First-principles data

At the PBEsol level, HfZr3Nb4N8 [P-6m2] shows an E_f of -1.6 eV atom⁻¹.